Calculated properties

| compound | symmetry | case | method | inter-chain binding energy per unit length from HSE06+MBD-FI [meV/Å] |
|---|---|---|---|---|
| ZrSn₂S₄ | Pbam | scheme: MBD-FI, parts: chains | HSE06+MBD-FI (on r2SCAN+rVV10's structures) | 246 |